crystal	symmetry	theory	frequency of the lowest Γ-point optical mode (negative values denote imaginary frequencies) [cm^-1]
MnNiP	P4/nmm	MACE-MPA-0 (machine-learned potential)	125.9
Zr2MoGa2	P4/mbm, tetragonal	PET-OMAD-S (machine-learned potential)	45.93